{"formula": "Na2YAuCl6", "sg": "Fm-3m", "xc": "GLLB-SC", "hole effective mass m_h* harmonically averaged over directions [m0]": 0.870}
{"formula": "Li2PtOsO6", "sg": "R-3", "case": "-3% (0001) biaxial strain, out-of-plane dimension fixed", "xc": "MACE-MPA-0 (machine-learned potential)", "elastic strain energy [meV/atom]": 19.74, "mean in-plane normal stress in the tension-positive convention [GPa]": -11.12}
{"formula": "Cs2LiInCl6", "sg": "R-3m", "case": "(0001) plane strained biaxially by -0.8%", "xc": "DFT (PBEsol)", "hole effective mass m_h* harmonically averaged over directions [m0]": 1.524, "elastic strain energy [meV/atom]": 0.576, "mean in-plane normal stress in the tension-positive convention [GPa]": -0.344}
{"formula": "Ba2SnTiO6", "sg": "P4/mmm", "case": "(110) plane strained biaxially by +1%", "xc": "CHGNet 0.3.0 (machine-learned potential)", "elastic strain energy [meV/atom]": 2.284, "mean in-plane normal stress in the tension-positive convention [GPa]": 2.548}
{"formula": "Mn3IrN", "sg": "P-4m2", "case": "[100] axis strained by -2.4%, remaining dimensions unchanged", "xc": "SevenNet-l3i5 (machine-learned potential)", "remark": "doubtful", "elastic strain energy [meV/atom]": 6.389, "uniaxial stress σ (positive in tension) [GPa]": -7.031}
{"formula": "MgO", "sg": "Fm-3m", "case": "+4.5% biaxial strain in the (111) plane", "experimental value": "unstrained MgO (magnesia, Fm-3m): band gap = 7.8 eV", "xc": "DFT (PBE)", "calculated lowest direct band-gap energy E_dir [eV]": 3.521}
{"formula": "WTiO4", "sg": "I-4m2", "case": "5 GPa", "xc": "rSCAN", "average DOS within approximately ±0.2 eV of the Fermi level [states/eV per atom]": 0.268}
{"formula": "La2BiTiO6", "sg": "Fm-3m", "xc": "DFT-LDA", "cell volume per atom [Å3/atom]": 14.1}
{"formula": "Zr2RuN3", "sg": "P-3m1", "xc": "WC", "average DOS within approximately ±0.2 eV of the Fermi level [states/eV per atom]": 0.334}
{"formula": "SrAg2As2", "sg": "P4/nmm", "xc": "PET-OMat-S (machine-learned potential)", "isotropic shear modulus μ (Hill approximation) [GPa]": 17.62, "Hill-averaged Young's modulus [GPa]": 48.24, "elastic constant C11 [GPa]": 82.22, "elastic constant C12 [GPa]": 52.23, "elastic constant C13 [GPa]": 48.44, "elastic constant C33 [GPa]": 89.94}
{"formula": "KSbSe2", "sg": "P2/c", "case": "-4.5% (100) biaxial strain, out-of-plane dimension fixed", "xc": "HSE06@PBE", "calculated energy band gap [eV]": 1.55}
{"formula": "BaCaZr2O6", "sg": "Amm2", "xc": "TPSS", "remark": "doubtful", "hole effective mass m_h* harmonically averaged over directions [m0]": 1.805}
{"formula": "AlB3N3As", "sg": "Pmm2", "xc": "MS2", "remark": "doubtful", "hole effective mass m_h* harmonically averaged over directions [m0]": 0.413}
{"formula": "SnCdO2", "sg": "Pm", "case": "1.5 GPa", "xc": "HSE06 hybrid DFT", "calculated lowest direct band-gap energy E_dir [eV]": 1.320}
{"formula": "SrHfP2", "sg": "R-3m", "case": "at 0.5 GPa", "xc": "DFT (PBEsol)", "lowest optical phonon frequency at Γ (imaginary shown as negative) [cm-1]": 109.0}
{"formula": "beta-InSe", "sg": "P63/mmc", "xc": "DFT-LDA", "cell volume per atom [Å3/atom]": 27.8}